Simulation summary

Al₂Rh₃Nb (P4/mmm, no. 123), at the lattice parameters of NbRh₃Ga₂; WC; density of states within about 0.2 eV of the Fermi level: 0.346 states/eV per atom
SnSi₅ (Imm2, no. 44); PBEsol (remark: doubtful: the gap is so narrow that the bands may be inverted); mean electron effective mass: 0.26 m_e
Ge₃C (C2/m, no. 12); r2SCAN; formation energy: 0.41 eV/atom
BaCs₂Cl₂Br₂ (I4/mmm, no. 139); mBEEF; mean electron effective mass: 0.47 m_e
BaCaSnBi (Pmmm); PET-OMAD-S (machine-learned potential); shear modulus (Hill average): 22.09 GPa; Young's modulus (Hill average): 54.50 GPa; Poisson's ratio (Hill average): 0.234; longitudinal speed of sound in a polycrystal: 3.139 km/s; transverse speed of sound in a polycrystal: 1.850 km/s; elastic Debye temperature: 191.3 K
InAg₂Cu₂ (Cm, no. 8); r²SCAN+D4; formation energy: 0.05 eV/atom
Ga₅N₂As₃ (R3m, no. 160); PBEsol; lowest optical phonon at the zone centre (negative if imaginary): 44.45 cm⁻¹
Re₄TiSc (F4̄3m, no. 216); PBEsol; Poisson's ratio (Hill average): 0.381; longitudinal speed of sound in a polycrystal: 4.935 km/s; transverse speed of sound in a polycrystal: 2.166 km/s; elastic Debye temperature: 286.6 K
KPdO6Br (P312); PBEsol+DMFT; largest lasting moment of a d shell in the paramagnet: 0.041 μB; largest instantaneous moment of a d shell: 1.124 μB
Ag₂YSr (P4/mmm, no. 123); optB88-vdW (remark: doubtful: the average over energy may be far from the value at the Fermi level itself, and can even change the other way); density of states within about 0.2 eV of the Fermi level: 0.784 states/eV per atom
ZnYAsS (R3̄m, no. 166), at the lattice parameters of YZnPS; DD-RSH-CAM; calculated smallest direct gap: 2.094 eV
Cu₂InYO₄ (R3̄m, no. 166), superlattice with a 1 + 1 repeat; PET-OMat-S (machine-learned potential); volume: 15.0 Å³/atom